Simulation summary

formula & space group & method & remark & formation enthalpy [eV per atom] \\
\hline
HfZrAg & I4mm & RPA@r²SCAN & - & -0.10 \\
Au1 Pd1 Sc2 & P4/mmm & DFT-r2SCAN & - & -0.90 \\
Mn3 Se4 & Fd-3m & DFT (LDA) & doubtful: it includes the strain energy of another functional's geometry & -0.16 \\
Rb2CdPbTe4 & I-42m & DFT-HSE06 & - & -0.68 \\